formula	system	method	remark	Zr 3d5/2 binding energy (referenced to the vacuum level of the adsorbate-free surface, calibrated to one measured line) [eV]
hydroxylated monoclinic ZrO2(-111) surface (4.5 bridging OH/nm²)	Zr atom (in C9H17N2O3Zr; bonded to 2 N and 3 C, and to 2 O of the surface) of the adsorbed product of the step O-Zr(C5H5)(NMe2)2* + O3 → O-Zr(NMe2)2(C5H5O3)* (earlier: ZrCp(NMe2)3 binds at O-H and loses NMe2 as HNMe2), coverage 0.75 × 10¹⁴ cm⁻²	HSE06 ΔSCF on r2SCAN+rVV10 geometries	its lab check passed, but had no case like this; its calibration, in a metal, may not carry over; the product may have lower forms; less sure for a transition metal in a compound	185.29